Computed values

compound	space group	theory	density of states within about 0.4 eV of the Fermi energy [states/eV per atom]
tetragonal RhNiSi<sub>2</sub>	P4mm	PBEsol	0.388